First-principles data

Q: What does r2SCAN with HSE06 band edges give for niobium on the silicon site (Nb_{Si}) in hafnon (HfSiO₄) (remark: less sure for a partly filled d or f shell; an unsure finite-size correction; the carriers may be the host's own; a charge may not be stable; the host's gap may be too narrow; this method missed its lab check)?
A: The charge-state transition level (4−/5−) referenced to the VBM is 6.88 eV and the charge-state transition level (4−/5−) under the CBM is 0.37 eV.

Task: estimate the RPBE//r2SCAN+rVV10 result for the reaction Hf* + 4 F* + HNMe2(g) → Hf vacancy + HfF3(NMe2)(g) + HF(g) at a top Hf atom (originally bonded to 6 F) on HfF₄ (-111) (cell area 1.78 nm²) (remark: r2SCAN+rVV10 missed its lab check on which materials etch).
Answer: energy change of the overall reaction per etched atom 2.33 eV

Task: estimate the r2SCAN+rVV10 result for the etch step (*N)2(*NH)Si(OH) + H2O(g) → (*N)(*NH)Si(OH)2 + *NH (H2O breaking the Si-N back bond (to *N), with a neighbouring group of the surface as the proton's relay) on amorphous Si3N4 with 4.3 NH2 and 4.3 NH per nm² (at the Si that starts bonded to O at 1.64, N at 1.71, N at 1.79 and N at 1.86 Å, whose 1.86 Å bond breaks, 1.16 nm² cell) (remark: its edge-sharing tetrahedra may be unusually reactive; one patch of a glass that a learned potential made; one site of one small amorphous model; the surface is metastable, as it has a lower form).
Answer: change Δp in the outward component of the cell's electric dipole moment from the starting surface to the final state with products adsorbed -0.01 e Å

Q: What does r2SCAN on HSE06 geometries give for a defect pair of scandium on the hafnium site and carbon on the oxygen site (Sc_{Hf}–C_{O}) in o-HfO₂ [Pca2₁] (charge 0, spin 1/2, on the O site with 3 Hf at a mean 2.10 Å, about C1 symmetry, nucleus: Hf with 6 O at 2.09 to 2.36 Å and 1 C at 2.21 Å, 2.21 Å from the atom with the most spin) (remark: this charge is never the stable one; the electron may be partly the host's own)?
A: The integrated spin magnetization in the atom's Voronoi volume is 0.045 electrons.

Task: estimate the HSE06 on r2SCAN+rVV10 geometries result for layered hexagonal (held flat) Al0.75Sc0.25N with Mg on 4.17% of the cation sites and Si on 4.17% of the cation sites (stress-free, one quasi-random Al32Sc12Si2Mg2N48 cell) (remark: this method missed its lab check).
Answer: calculated electronic band gap (counting any defect levels) 3.16 eV

Task: estimate the r2SCAN result for an O atom (bonded to 4 In; 2.93 Å from the defect) at interstitial H (charge -1; as H on metal; nearest metals In at 1.7 Å, In at 2.7 Å, In at 2.9 Å, In at 3.3 Å and In at 3.4 Å) in indium gallium oxide (amorphous, 2 In per 1 Ga) (remark: not checked against measurements; a learned potential made the glass; usually not the lowest form at this charge; includes a lasting rearrangement of the glass; without the cell's charged background, about 0.2 eV higher per unit of positive charge; with the core hole its sign may differ).
Answer: initial-state O 1s core-level binding energy shift relative to the O average in the defect-free film 0.26 eV and initial-state chemical shift of the O 1s XPS binding energy from the same atom's defect-free value 0.20 eV

Q: What does G0W0@ωB97X-D3(BJ)//ωB97X-D3(BJ) give for gaseous AsO2Br (name: bromodioxoarsenic)?
A: The binding energy of occupied level 1, counted from the highest, with levels of like energy grouped is 11.8 eV, the binding energy of occupied level 2, counted from the highest, with levels of like energy grouped is 12.2 eV, the binding energy of occupied level 3, counted from the highest, with levels of like energy grouped is 12.3 eV, the binding energy of occupied level 4, counted from the highest, with levels of like energy grouped is 12.4 eV, the binding energy of occupied level 5, counted from the highest, with levels of like energy grouped is 12.8 eV and the binding energy of occupied level 6, counted from the highest, with levels of like energy grouped is 14.5 eV.

Q: What does DD-r2SCAN give for a defect pair of a zinc vacancy defect and nitrogen on the oxygen site (Vac_{Zn}–N_{O}) in B4 ZnO (μ_tot(q = 0) = 1 μB, μ_tot(q = -1) = 2 μB, q = 0 in a metastable atomic configuration) (remark: one charge is never the lowest (negative U); may be a broken-symmetry spin state; such values missed their lab check)?
A: The vertical emission energy for radiative electron capture at charge state 0 is 1.13 eV, the vertical defect-to-conduction-band transition energy, initial charge -1 is 2.87 eV, the vertical luminescence energy for valence-band hole capture, initial defect charge -1 is 0.48 eV and the vertical absorption energy for exciting a valence band electron to the defect at charge 0 is 2.22 eV.

Task: estimate the TASK result for interstitial O near the a-Al₂O₃/a-InGa₃Zn₂O₈ interface (in amorphous Al₂O₃, 3.6 Å away from interface 1, relaxed coordination 1 × Al + 1 × O in charge state +1 and 4 × Al in charge state -2) (remark: one site in one model; the same calculation in HSE06 missed its lab check).
Answer: effective electron correlation energy, U_eff, of the defect in charge state 0 1.21 eV and effective electron correlation energy, U_eff, of the defect in charge state -1 0.31 eV

Q: What does r2SCAN ΔSCF give for a defect pair of interstitial nitrogen and titanium on the silicon site (Nᵢ–Ti_{Si}) in 4H-SiC [P6₃mc] (4H polytype, charge -1, on the Si site with 4 C at 1.88 to 1.89 Å and the C site with 4 Si at 1.88 to 1.90 Å, atom: Ti with 1 N at 1.83 Å and 4 C at 2.03 to 2.10 Å, part of the defect) (remark: such values missed their lab check, which had only other elements)?
A: The Ti 2p core-level shift with respect to Ti_Si in the 0 charge state is -1.40 eV, the initial-state component of the Ti 2p XPS chemical shift, referenced to titanium substituting for silicon in the 0 charge state is -1.39 eV and the core-hole screening contribution to the Ti 2p binding-energy shift with respect to substitutional Ti_Si with charge 0 is -0.01 eV.

Q: What does r2SCAN on HSE06 geometries give for a defect pair of yttrium on the aluminum site and carbon on the oxygen site (Y_{Al}–C_{O}) in sapphire (Al₂O₃) (charge +1, spin 1/2, about C1 symmetry, nucleus: O with 1 C at 1.54 Å and 3 Al at 1.88 to 2.07 Å, 1.54 Å from the atom with the most spin) (remark: a lower, rearranged state exists)?
A: The ¹⁷O NQCC is -8.51 MHz and the integrated spin magnetization in the atom's Voronoi volume is 0.039 electrons.

Task: estimate the DD-PBE0 result for Si self-diffusion along the Σ5 (001) twist grain boundary in diamond-cubic Si (charge state 0) (remark: not checked against measurements).
Answer: energy required to form a Si vacancy 1.52 eV and self-interstitial formation energy in Si 2.28 eV